Task: estimate the transition-state theory on rev-vdW-DF2//r²SCAN+rVV10 (no better than guessing on published processes) result for the initial uptake of bis(tert-butylimido)bis(dimethylamido)molybdenum with no inhibitor on bare Cu(111) versus amorphous SiO2 with 4.1 OH per nm² (precursor at 10 Pa) (remark: this method missed its lab check on sticking probabilities; first steps on ideal surfaces, not a film's selectivity; one patch of a glass that a learned potential made; the limits are for a further step that takes 1 s or no time; the slab has a lower form; this approach missed its lab check on selectivity; uptake on SiO2 may be too high).
Answer: lower limit of log10 of the uptake-rate ratio Cu(111)/SiO₂ at 350 °C -6.6